formula & symmetry & method & result \\
\hline
K4AgAu3Zr2S8 & C2 & PET-OMat-S (machine-learned potential) & highest zone-centre vibration of the computed cell 367.5 cm⁻¹ \\
Cs$_{2}$TlH$_{3}$F$_{6}$ & C2/m, monoclinic & SevenNet-0 (machine-learned potential) & highest zone-centre vibration of the computed cell 1571 cm⁻¹; energy of mixing from CsHF2 and TlHF2 in the R-3m structure -0.259 meV/atom \\
Ni$_{3}$Ag$_{3}$Au$_{2}$In$_{16}$ & I222, orthorhombic & SevenNet-l3i5 (machine-learned potential) & highest zone-centre vibration of the computed cell 154.3 cm⁻¹; energy of mixing from Ag3AuIn8 and Ni3AuIn8 in the Ibam structure 18.64 meV/atom \\
Ta3Nb5 & Im-3m & PBEsol & highest zone-centre vibration of the computed cell 206.9 cm⁻¹; Poisson's ratio (Hill average) 0.386; longitudinal speed of sound in a polycrystal 4.624 km/s; transverse speed of sound in a polycrystal 1.990 km/s; elastic Debye temperature 257.4 K \\